Computed values

With PBEsol on rescaled r²SCAN geometries, we obtain for a free-standing 3.92 nm thick (111) film of Cu in Fm-3m (19 atomic layers) (remark: not checked against measurements) an excess energy over the bulk crystal (0 K) of 0.058 eV/atom and an excess energy per nominal surface area (0 K) of 1.60 J/m².